DFT results

r2SCAN with HSE06 band edges run on orthorhombic La2TiO5, Ti_La, 4c position, (x, y, z) = (0.1, 0.25, 0.22), growth chemical potentials minimizing the defect's E_form finished: formation energy with Fermi level in mid gap = 0.74 eV
r2SCAN with HSE06 band edges run on orthorhombic Y2TiO5 (Pnma), Ti on Y's site, site 4c at 0.14 0.25 0.56, in the growth that favours it most finished: formation energy with Fermi level in mid gap = 0.17 eV
r2SCAN with HSE06 band edges run on rhombohedral lanthanum oxyfluoride, O_F, under the most favorable growth conditions for the defect finished: formation energy with Fermi level in mid gap = -0.76 eV
r2SCAN with HSE06 band edges run on Sc2S3 (Fddd), Mn on Sc's site, site 16g at 0.12 0.12 0.04, in the growth that favours it most finished: formation energy with Fermi level in mid gap = 0.49 eV
r2SCAN with HSE06 band edges run on chalcopyrite zinc tin nitride (I-42d, No. 122), Gd_Zn, host decomposition products as atomic reservoirs (remark: further charges may be stable) finished: formation energy with Fermi level in mid gap = 0.44 eV
r2SCAN with HSE06 band edges run on BaZn2O3 (barium zinc oxide) (Immm, No. 71), F_O, 2c position, (x, y, z) = (0.5, 0.5, 0), growth chemical potentials minimizing the defect's E_form (remark: further charges may be stable) finished: formation energy with Fermi level in mid gap = 0.31 eV
r2SCAN with HSE06 band edges run on Mg2Mo3O8 (magnesium molybdenum oxide) (P63mc, No. 186), Re_Mo, under the most favorable growth conditions for the defect (remark: further charges may be stable) finished: formation energy with Fermi level in mid gap = -0.06 eV
r2SCAN with HSE06 band edges run on TaVO5 (P21/c), Cl on O's site, site 4e at 0.42 0.24 0.55, in the growth that favours it most (remark: further charges may be stable) finished: formation energy with Fermi level in mid gap = -0.07 eV
r2SCAN with HSE06 band edges run on In2Ti2O7 (indium titanium oxide) (C2/m, No. 12), Cl_O, 8j site at (0.23, 0.17, 0.21), most favorable growth conditions for the defect (remark: further charges may be stable) finished: formation energy with Fermi level in mid gap = 0.54 eV
r2SCAN with HSE06 band edges run on Sr5Ti2N6 (strontium titanium nitride) (C2/c, No. 15), Al_Ti, under the most favorable growth conditions for the defect finished: formation energy with Fermi level in mid gap = 0.58 eV
r2SCAN with HSE06 band edges run on chalcopyrite GaAlP2, Al_i, under the most favorable growth conditions for the defect finished: formation energy with Fermi level in mid gap = 2.98 eV
r2SCAN with HSE06 band edges run on MgGeTeO6 (P-31c, No. 163), Co_Mg, host decomposition products as atomic reservoirs finished: formation energy with Fermi level in mid gap = 0.65 eV
r2SCAN with HSE06 band edges run on Ba2P2TeO9 (P-1, No. 2), K_Ba, Wyckoff position 2i (0.37, 0.81, 0.42), at the chemical potential limit that most favours the defect (remark: further charges may be stable) finished: formation energy with Fermi level in mid gap = -0.08 eV
r2SCAN+rVV10 with HSE06 band edges run on MgHg3S4 (magnesium mercury sulfide) (P-43m, No. 215), Hg_i, under the most favorable growth conditions for the defect (remark: further charges may be stable) finished: formation energy with Fermi level in mid gap = 0.34 eV
r2SCAN with HSE06 band edges run on Ba3SrZn2W2O12 (R3m, No. 160), Li_Zn, Wyck. 3a, frac. coords. 0 0 0.63, most defect-favoring growth limit finished: formation energy with Fermi level in mid gap = -0.33 eV
r2SCAN+rVV10 with HSE06 band edges run on As2TeSe2 (C2/m), Ge on As's site, site 4i at 0.3 0 0.86, in the growth that favours it most finished: formation energy with Fermi level in mid gap = 0.43 eV
r2SCAN+rVV10 with HSE06 band edges run on 3R-MoS2 (R3m), Nb on Mo's site, in the growth that favours it most finished: formation energy with Fermi level in mid gap = -0.51 eV
r2SCAN with HSE06 band edges run on K2NiF4-type Ba2ZrO4, Ba_Zr, under the most favorable growth conditions for the defect (remark: further charges may be stable) finished: formation energy with Fermi level in mid gap = 2.26 eV
r2SCAN with HSE06 band edges run on LaPdSbO6 (P312, No. 149), Pd_Sb, host decomposition products as atomic reservoirs finished: formation energy with Fermi level in mid gap = 1.19 eV
r2SCAN with HSE06 band edges run on GaAl3O6 (gallium aluminum oxide) (R-3, No. 148), Si_Al, 6c position, (x, y, z) = (0, 0, 0.32), growth chemical potentials minimizing the defect's E_form finished: formation energy with Fermi level in mid gap = 0.62 eV
r2SCAN with HSE06 band edges run on yttrium gallium garnet (Y3Ga5O12), Ga_i, under the most favorable growth conditions for the defect finished: formation energy with Fermi level in mid gap = 1.78 eV
r2SCAN with HSE06 band edges run on V2WO8 (vanadium tungsten oxide) (Cm, No. 8), W_V, Wyck. 2a, frac. coords. 0.38 0 0.21, most defect-favoring growth limit (remark: further charges may be stable) finished: formation energy with Fermi level in mid gap = -1.18 eV
r2SCAN with HSE06 band edges run on Ca(SCN)2 (calcium thiocyanate) (C2/c, No. 15), Eu_Ca, host decomposition products as atomic reservoirs finished: formation energy with Fermi level in mid gap = 0.07 eV
r2SCAN with HSE06 band edges run on Y3ONS2 (C2/m), S on N's site, in the growth that favours it most (remark: further charges may be stable) finished: formation energy with Fermi level in mid gap = -0.11 eV